Simulation summary

| crystal | symmetry | theory | birefringence Δn (n_e − n_o) |
|---|---|---|---|
| Ti4Pt4SiGe3 | P-43m | DFT-PBEsol | 0.000 |
| TiPtSi | F-43m | DFT-PBEsol | 0.000 |